First-principles data

spinel Mg2VO4, In on the Mg site (In_Mg), 1 in every 8 substituted by r2SCAN (remark: doubtful: it includes the strain energy of another functional's geometry) -> substitution energy 3.5 eV
In3AlAs4 (Pm), Ge on the Al site (GeAl) (site 1 of 2), 1 in every 4 substituted by MACE-MPA-0 (machine-learned potential) -> substitution energy 1.4 eV
ZnIn2SnAs4 (I-42m), Cd on the Zn site (CdZn), 1 in every 4 substituted by r2SCAN -> substitution energy 0.3 eV
Au3In4Sn2 (P3m1), Mg on the Sn site (MgSn) (site 1 of 2), 1 in every 8 substituted by r2SCAN (remark: doubtful) -> substitution energy -1.0 eV
A15 Nb3Si (Pm-3n), Co on the Nb site (CoNb), 1 in every 24 substituted by r²SCAN+rVV10 -> substitution energy 0.3 eV
Ba6Ga5N (R-3c), Sn on the Ga site (SnGa) (4-fold site), 1 in every 10 substituted by r²SCAN-L (remark: doubtful: it includes the strain energy of another functional's geometry) -> substitution energy -0.3 eV
In2PSb (P1), S on the Sb site (SSb) (site 2 of 2), 1 in every 9 substituted by r²SCAN+SOC (remark: doubtful: it includes the strain energy of another functional's geometry) -> substitution energy -0.4 eV
WMn4Al (F-43m), Re on the Mn site (ReMn), 1 in every 16 substituted by MACE-MPA-0 (machine-learned potential) -> substitution energy 0.6 eV
anti-Th3P4-type Gd4Sb3, Zr on the Gd site (ZrGd), 1 in every 16 substituted by HSE06 -> substitution energy 1.3 eV
Ru2Al3 (I4/mmm), Sb on the Ru site (SbRu), 1 in every 10 substituted by WC (remark: doubtful: it includes the strain energy of another functional's geometry) -> substitution energy 3.1 eV
BaSb2B2O7 (R32), As on the Sb site (AsSb), 1 in every 8 substituted by r2SCAN -> substitution energy -0.1 eV
YScAl4 (F-43m), Mg on the Sc site (MgSc), 1 in every 8 substituted by vdW-DF3-opt1 (remark: doubtful: it includes the strain energy of another functional's geometry) -> substitution energy 1.4 eV
β′-MoO3 (P21/c), Se on the Mo site (SeMo) (site 2 of 2), 1 in every 8 substituted by r2SCAN -> substitution energy 7.7 eV
Ba2Cu4SnGe3 (C222), Sb on the Ge site (SbGe) (4-fold site), 1 in every 9 substituted by PBEsol -> substitution energy -0.3 eV
Be3ZnTe4 (P-43m), Au substituting for Be, 1 in 12 by PET-OMat-S+D3(BJ) (machine-learned potential) -> substitution energy 0.9 eV
B4PAs2Sb (Pmm2), S substituting for P, 1 in 8 by r2SCAN -> substitution energy 2.1 eV
Y2PtSi3 (P6/mmm), Ge on the Si site (GeSi), 1 in every 12 substituted by vdW-DF3-opt2 (remark: doubtful: it includes the strain energy of another functional's geometry) -> substitution energy 0.3 eV
InGa3Se3S (R3m), Cd on the Ga site (CdGa) (next to 1 Ga and 3 S), 1 in every 12 substituted by r²SCAN+D3(BJ) -> substitution energy 0.9 eV
D022 VAl3 (I4/mmm), Au on the Al site (Au_Al) (site 2 of 2), 1 in every 27 substituted by r2SCAN -> substitution energy 0.2 eV
W4Mo5 (I4/mmm), Re substituting for W, 1 in 12 by PET-OMat-S (machine-learned potential) -> substitution energy 0.2 eV
Sr2YAg2 (P4/mbm), In substituting for Ag, 1 in 12 by PBEsol -> substitution energy -0.3 eV
ScCuHfS4 (Imma), As on the S site (AsS) (next to 1 Cu, 1 Hf and 2 Sc), 1 in every 16 substituted by r2SCAN -> substitution energy 2.8 eV
Ba2Ag4Zn3Ga (C222), Li on the Ag site (LiAg) (site 1 of 3), 1 in every 12 substituted by PET-OMAD-S (machine-learned potential) (remark: doubtful) -> substitution energy 0.1 eV
TiO2-II, Pb on the Ti site (PbTi), 1 in every 8 substituted by HSE06 (remark: doubtful: it includes the strain energy of another functional's geometry) -> substitution energy 7.8 eV
HfSnS4 (Imma), Bi on the Hf site (BiHf), 1 in every 4 substituted by r2SCAN -> substitution energy 5.1 eV
Pb5Sn2Se7 (P-1), Sb on the Sn site (SbSn), 1 in every 4 substituted by HSE06 (remark: doubtful: it includes the strain energy of another functional's geometry) -> substitution energy 1.0 eV
NiSi2 (Fm-3m), Ir substituting for Si, 1 in 16 by LDA (remark: doubtful: it includes the strain energy of another functional's geometry) -> substitution energy 0.4 eV
V2Ir3Al (P4/mmm), Ga on the Al site (Ga_Al), 1 in every 4 substituted by MS-PBEl (remark: doubtful: it includes the strain energy of another functional's geometry) -> substitution energy 1.0 eV
ZrMo2ReS8 (Pmm2), Bi on the Mo site (BiMo) (site 2 of 2), 1 in every 4 substituted by MACE-MPA-0 (machine-learned potential) (remark: doubtful: it includes the strain energy of another functional's geometry) -> substitution energy 4.0 eV
pyrite IrO2, As on the O site (AsO), 1 in every 16 substituted by optB86b-vdW (remark: doubtful: it includes the strain energy of another functional's geometry) -> substitution energy 3.6 eV
rock-salt GaN, Ta on the Ga site (TaGa), 1 in every 27 substituted by r2SCAN -> substitution energy 0.0 eV
A15 Ti3Ir (Pm-3n), Hf on the Ti site (HfTi), 1 in every 24 substituted by HSE06 (remark: doubtful: the cells may differ in a second way, such as a distortion that only some of them made, so their differences needn't come from the stated change) -> substitution energy 0.2 eV